Simulation summary

We ran r2SCAN on a Zn atom (bonded to 4 O; 3.98 Å from the defect) at interstitial H (charge -1; as H on metal; nearest metals Zn at 1.7 Å, Zn at 1.7 Å, Zn at 2.8 Å, Zn at 3.1 Å and Ga at 3.2 Å) in amorphous gallium zinc oxide with an atomic Ga:Zn ratio of 1:1 (remark: not checked against measurements; a learned potential made the glass; usually not the lowest form at this charge; without the cell's charged background, about 0.2 eV higher per unit of positive charge; with the core hole its sign may differ) and found that its Zn 1s BE shift (initial state only) vs. mean Zn BE of the defect-free film is 0.03 eV and its defect-induced initial-state shift in the Zn 1s binding energy of the same atom is -0.01 eV.
When the gas-phase proton-transfer reaction SiH₂Br₂ + H₂ → SiH₃Br + HBr is calculated with ωB97X-D3(BJ), the entropy change of the reaction at 298 K and 1 bar is 20.9 J/(mol K) and the ΣZPE(products) − ΣZPE(reactants) is 6.1 kJ mol⁻¹.
When a vacancy–Cd defect pair (V_Ga–Cd_Ga) in wurtzite GaN (spin magnetic moments of 2 and 1 μB in charge states +2 and +1, respectively) is calculated with HISS (remark: the same atoms are lower as another defect; such values missed their lab check), the ΔE_rel at q = +2, initial geometry q = +1 is 0.76 eV, the S (q = +2, from the q = +1 geometry) is 19, the effective phonon energy ħΩ in charge state +2, along the +2/+1 configuration coordinate is 35 meV, the ΔE_rel at q = +1, initial geometry q = +2 is 0.77 eV, the S (q = +1, from the q = +2 geometry) is 19 and the effective phonon energy ħΩ in charge state +1, along the +2/+1 configuration coordinate is 36 meV.
We ran binary-encounter-Bethe (BEB) theory on Hartree-Fock orbitals with an ωB97M-V threshold on gaseous Li(allyl) (name: (allyl)lithium) (remark: this method missed its lab check) and found that its peak total electron-impact ionisation cross-section is 10.1 Å².
We ran r2SCAN + Kubo-Greenwood on PBEsol geometries on anti-site disordering in AlZr in #63 (S_LRO = 0.00, versus 1 for the ordered crystal and 0 for random site occupancy, static ions, orientational average) (remark: not checked against measurements; the lattice partly rebuilt itself on relaxing; a cell changed shape, which a film might not allow) and found that its residual resistivity ρ_0 is 188 μΩ-cm.
When a Ga–Cl defect pair (Ga_Si–Cl_C) in 4H-CSi in #186 (4H polytype, charge +1, spin 1/2, on the hexagonal site of C and the hexagonal site of Si, about Cs symmetry, nucleus: Si with 3 C at 1.83 Å, 1 Cl at 2.47 Å and 3 Si at 2.62 to 2.63 Å, with the most spin) is calculated with r2SCAN on HSE06 geometries (remark: the isotropic part lacks core polarization), the isotropic part of the ²⁹Si hyperfine tensor is -131 MHz and the ²⁹Si anisotropic HFCC A_aniso (A∥ = A_iso + 2A_aniso) is -44.9 MHz.
When titanium deposition via Ti(C₆H₆)₂(g) + 18 H₂(g) → Ti(s) + 12 CH₄(g) is calculated with rev-vdW-DF2 (remark: this method missed its lab check, putting depositions too far uphill), the ΔE_rxn (electronic) is -12.61 eV, the Gibbs free energy of reaction at 200 °C and 1 bar partial pressure of each gas is -6.59 eV, the Gibbs free energy of reaction at 300 °C and 1 bar partial pressure of each gas is -5.91 eV and the Gibbs free energy of reaction at 400 °C and 1 bar partial pressure of each gas is -5.17 eV.
When an interstitial I atom (Iᵢ) in RhSi in #62 (ground-state site, kick-out geometry with I on the Si site, I neighbors: 6 Rh and 4 Si, matrix Si shifted off-lattice) is calculated with r2SCAN, the shortest iodine-rhodium distance is 2.55 Å, the shortest iodine-silicon distance is 2.88 Å and the off-centre distance of iodine from the closest ideal silicon site (vacated) is 0.10 Å.
We ran r2SCAN+rVV10//rev-vdW-DF2 on MoCp2Cl2 adsorbed on Mo(110) precovered with 1.7 (Cp) per nm² (1.75 nm² surface supercell) (remark: the same calculation in rev-vdW-DF2 missed its lab check on clean surfaces; an adsorbed state may be short-lived) and found that its chemisorption or physisorption energy (negative if bound) is -3.06 eV.
When the reaction CH3CH2CHC* → CH3CHCHC* + H* on Al-terminated Ni2Al3(10-11) is calculated with harmonic transition-state theory on RPBE//rev-vdW-DF2, the log10 k_fwd (s⁻¹) at 200 °C is 2.6, the log10 k_fwd (s⁻¹) at 300 °C is 4.4, the log10 k_fwd (s⁻¹) at 400 °C is 5.7 and the common logarithm of the rate constant of the back reaction in s⁻¹ per site, at 300 °C and unit coverages is 2.1.
When a Mn substitutional (Mn_Ge) in Ge-I (at the measured lattice, charge -2, spin 5/2, about Td symmetry, nucleus: Ge with 4 Ge at 2.43 to 2.46 Å, 3.99 Å from the atom with the most spin, mean of 12 alike) is calculated with r2SCAN on HSE06 geometries (remark: the isotropic part lacks core polarization), the isotropic hyperfine coupling A_iso of the ⁷³Ge nucleus is -3.56 MHz and the anisotropic ⁷³Ge hyperfine coupling constant b (A∥ = a + 2b) is -0.14 MHz.
When an O atom (bonded to 1 In and 3 Ga; 2.89 Å from the defect) at an O vacancy (charge 0; the missing O was bonded to 3 Ga; nearest metals Ga at 1.5 Å, Ga at 1.5 Å, Ga at 2.4 Å, Ga at 3.0 Å and Ga at 3.0 Å) in amorphous indium gallium oxide with an atomic In:Ga ratio of 1:2 is calculated with LAK on r2SCAN geometries (remark: such values missed their lab check; a learned potential made the glass), the NQCC C_Q for ¹⁷O is 3.64 MHz.
We ran RPBE on V_Ta-mediated Ag_Ta diffusion in theta-NTa in #187 (path: the lowest for long-range travel within one plane) (remark: not checked against measurements) and found that its migration barrier E_m is 2.96 eV, its pressure derivative of the migration barrier, dE_m/dP is 0.5 Å3, its strain derivative of the migration barrier for biaxial strain in the (001) plane (tensile positive) is -60 meV/%, its min. dE_m/dε over orientations (uniaxial stress ∥ [100], tensile ε > 0) is -73 meV/% and its max. dE_m/dε over orientations (uniaxial stress ∥ [100], tensile ε > 0) is 73 meV/%.
When an interstitial K atom (Kᵢ) in zinc blende BP in #216 is calculated with r2SCAN, the Bader charge of the K atom in charge state +1 is 0.61 e.
We ran B3LYP-D4/C-PCM on the first transition state in the aqueous cleavage of the Ti-N bond of Ti(OH)3-NHTi(OH)3 (a cluster model of the oxidised surface of a nitride of Ti) by H2PO4⁻ (3 further explicit waters, etchant at 1 mol/L, a path on which the metal first binds the new group; at this point: Ti-O forms) and found that its forming bond–leaving group bond angle is 76 degrees.
We ran r2SCAN+rVV10 on a surface Ni atom (bonded to 5 Si, and to F of the adsorbate; 0.3 Å above the adsorbate-free surface's top heavy atom) beside intact adsorbed TaF5 on NiSi(010) (clean surface, Pnma indexing, b = shortest axis) (adsorption density 0.89 nm⁻²) (remark: the thin slab distorts; the surface is metastable, as it has a lower form; partly dissociated, with a bond stretched by over 18%; at best metastable, as a reacted form is lower) and found that its shortest Ni–Si bond is 2.23 Å, its maximum Ni–Si bond length is 2.58 Å and its Ni–F bond length to the adsorbate is 2.21 Å.
When the reaction SiH3N(CH3)2* → N(CH3)2* + SiH3* on Si-terminated PtSi(011) (axes b < a < c) precovered with 3.8 CH2CHCH2 per nm² (1.58 nm² surface supercell) is calculated with harmonic transition-state theory on RPBE//rev-vdW-DF2 (remark: any barrier to entering the layer is left out; may be too fast, as any rise to the separated fragments isn't counted), the log10 of the reactive sticking coefficient at 300 °C, neglecting site blocking by the layer is -20.8.
When an ordered monolayer of the phosphonic acid C7H9O3P (R-PO(OH)2 → RPO3H* + ½ H2, R = benzyl) on pristine Ag(111) (areal density 4.63 nm⁻², 2-molecule supercell) is calculated with optB88-vdW on rev-vdW-DF2 geometries (remark: not checked against measurements; noisy by about 0.05 eV), the work function of the bare surface is 4.79 eV.
We ran HSE06 on r2SCAN geometries on InAlP₂ (P-4m2) containing 1.4×10²¹ Si atoms/cm³ in place of 12.5% of the Al atoms (atomically ordered alloy, neutral dopants on a regular lattice, r2SCAN cell of the dopant-free crystal, SOC off) (remark: this method missed its lab check) and found that its computed change in the gap between the host-like VBM and CBM on doping is -0.064 eV.
When cleavage through a sheet of interstitial H in the (001) plane of MoSi2 in I4/mmm (C11b structure, 2.44 H per nm² or 1 per 4 primitive cells of the plane, neutral cell, cut between atomic planes 1.33 Å apart, with Si outermost on both sides) is calculated with r2SCAN, the cleavage stress σ at an opening of 2.2 Å (unrelaxed) is 4.52 GPa.
When an O atom (bonded to 4 Zn; 3.06 Å from the defect) at an O vacancy with one H 4.0 Å away (charge -1; as H on metal; the missing O was bonded to 4 Zn; the metals nearest to the vacant site are In at 1.9 Å, Zn at 2.0 Å, Zn at 2.0 Å, Zn at 2.0 Å and In at 3.2 Å) in amorphous indium zinc oxide with an atomic In:Zn ratio of 1:5 is calculated with LAK on r2SCAN geometries (remark: such values missed their lab check; a learned potential made the glass; it may ionize in a larger cell; metals trap two of the electrons, and in HSE06 such forms are almost never as stable as charge +1), the NQCC C_Q for ¹⁷O is -2.74 MHz.
We ran r2SCAN+rVV10 on the band of the bend of SiH bonded to three Si (the higher in wavenumber of 2 such; one mode per cell) at the reacting site after the step Si2H6(g) → SiH3* + SiH3* (at two bonded surface atoms (bare Si and bare Ge)) on Si(110) surface with all other sites capped by H (1.3 nm² supercell) (remark: not checked against measurements; the product may have lower forms) and found that its surface-normal component of the infrared intensity per cell is 0.0 km/mol.
We ran r2SCAN-D4/SMD//B3LYP-D4 with 12 explicit outer waters on the conversion of [Zr(OH)₂(H₂O)₆]²⁺ to [Zr(C₂H₃O₃)(OH)(H₂O)₅]²⁺ in water with uptake of one C₂H₄O₃ and loss of 2 H₂O (ligand, in any protonation state: glycolate) (remark: not checked against measurements, and ωB97M-V/SMD's mean absolute error on binding constants is 2.5 log units) and found that its common logarithm of the reaction equilibrium constant at 25 °C is 7.1.
When an In atom (neighbours O at 2.06, 2.11, 2.17, 2.18, 2.36 and 2.39 Å; nearest metal Ga at 3.16 Å; 2.43 Å from the defect) at interstitial H (charge +1; as a hydroxyl; nearest metals In at 2.4 Å, In at 2.4 Å, In at 3.0 Å, Ga at 3.1 Å and Ga at 3.1 Å) in amorphous indium gallium oxide with an atomic In:Ga ratio of 2:1 is calculated with LAK ΔSCF on r2SCAN geometries (remark: not checked against measurements; a learned potential made the glass; without the cell's charged background, about 0.2 eV higher per unit of positive charge), the E_B(In 3d) − ⟨E_B(In 3d, defect-free film)⟩ is -0.20 eV.
We ran r2SCAN on an O atom (bonded to 1 Ga and 2 Zn; 3.10 Å from the defect) at an O vacancy with one H 2.3 Å away (charge -1; as H on metal; the missing O was bonded to 1 In, 1 Ga and 1 Zn; the metals nearest to the vacant site are Ga at 1.6 Å, In at 1.8 Å, Zn at 2.6 Å, Zn at 2.9 Å and Ga at 3.4 Å) in amorphous In-Ga-Zn oxide (In:Ga:Zn = 2:1:1) (remark: such values missed their lab check; a learned potential made the glass; metals trap two of the electrons, and in HSE06 such forms are almost never as stable as charge +1) and found that its NQCC C_Q for ¹⁷O is 4.24 MHz and its quadrupolar asymmetry is 0.86.
When Ru incorporated on the Ir sublattice (Ru_Ir) in AlIr in #221 is calculated with r2SCAN, the QTAIM atomic charge q(Ru) is -1.92 e, the magnetic moment on the Ru atom is 0 Bohr magnetons, the relaxation volume is -1.2 Å3, the shortest ruthenium-aluminum distance is 2.56 Å and the shortest ruthenium-iridium distance is 3.01 Å.
We ran HSE06 ΔSCF on r2SCAN geometries on a Zn atom (neighbours O at 2.00, 2.00, 2.19 and 2.28 Å; H at 1.59 Å; nearest metal Zn at 2.96 Å; 1.59 Å from the defect) at interstitial H (charge -1; as H on metal; nearest metals Zn at 1.6 Å, Ga at 1.7 Å, Zn at 3.0 Å, Ga at 3.2 Å and In at 3.3 Å) in amorphous InGaZnO₄ quenched at 3 K/ps (remark: not checked against measurements; a learned potential made the glass; usually not the lowest form at this charge; without the cell's charged background, about 0.2 eV higher per unit of positive charge) and found that its E_B(Zn 2p) − ⟨E_B(Zn 2p, defect-free film)⟩ is 0.32 eV.
We ran r2SCAN-D4//rev-vdW-DF2 on the sublimation 2 Pr(C2H12B2N)3(s) → Pr2B12C12H72N6(g) (C2H12B2N has SMILES [BH3-][N+]([BH3-])(C)C) (structural motif: chains, space group: P21/c, formula units per primitive cell: 4) (remark: the same calculation in rev-vdW-DF2 missed its lab check on differences between like compounds) and found that its enthalpy of sublimation at 298 K is 158.5 kJ mol⁻¹.
When the reaction Ge(hfac)4* + 4 H* (on O) → Ge vacancy holding 4 H + Ge(hfac)4(g) at a top Ge atom (originally bonded to 5 O) on bare rutile GeO2(110) (1.43 nm² cell) is calculated with ωB97M-V//r2SCAN+rVV10 (remark: not checked against measurements; a state may be metastable; crowded by its periodic images; sensitive to the slab's thickness), the desorption energy (E_des) of the etch product is 2.42 eV.
When a Ti–C defect pair (Ti_Al–C_N) in wurtzite AlN (charge -1, spin 1/2, about Cs symmetry, nucleus: Al with 3 N at 1.91 to 1.92 Å and 1 C at 1.92 Å, 3.0 Å from the atom with the most spin) is calculated with HSE06, the ²⁷Al C_Q is -5.40 MHz, the η_EFG is 0.06, the integrated spin magnetization in the atom's Voronoi volume is -0.001 electrons, the s-projected spin magnetization within the atom's PAW sphere is -0.001 electrons, the site-projected net spin of p character (PAW sphere) is -0.001 electrons and the d-projected spin magnetization within the atom's PAW sphere is -0.001 electrons.
We ran transition-state theory on r2SCAN+rVV10 on the reaction Si-O + HBr → Si-Br + H-O of one molecule with one Si-O bond in OSG (SiCOH) with one methyl group per three Si atoms (modeled as Si₃₀C₁₀O₅₅H₃₀) (at one 1.63 Å bond in a bridge with Si–O–Si angle 151°, chosen for an energetically low product, nearest neighbours 3 O and 1 C for the attacked Si and 2 Si for the leaving O) (remark: not checked against measurements; the glass is a bond-switching model; rough, as the saddle's unstable mode wasn't resolved; no tunnelling or back reaction) and found that its log10 prefactor (s⁻¹, incl. ZPE term, 25 °C) is 11.2, its log₁₀ k (k in s⁻¹, from the reactant complex, 400 °C) is 4.6, its log10 of the reaction rate per bond in s⁻¹ at 400 °C, in equilibrium with the gas at 1 bar is -3.4, its log10 prefactor (s⁻¹, incl. ZPE term, 400 °C) is 11.7, its log₁₀ k (k in s⁻¹, from the reactant complex, 900 °C) is 7.7 and its log10 of the reaction rate per bond in s⁻¹ at 900 °C, in equilibrium with the gas at 1 bar is 0.3.
We ran r2SCAN+rVV10 on an N atom (in NH; bonded to H, and to O of the surface; accepting an H bond from O) of reacted atomic N (turned into NH (with H from the slab, on O)) on α-cristobalite SiO₂(101) surface with 4.9 single silanol groups per nm² (adsorption density 0.61 nm⁻²) (remark: other products may be lower) and found that its internuclear distance of the nitrogen-hydrogen bond is 1.02 Å, its r(N_ads–O_surf) is 1.36 Å, its r(H···A) as hydrogen-bond acceptor from O–H is 1.77 Å and its height above the topmost non-hydrogen atom of the adsorbate-free surface is 0.5 Å.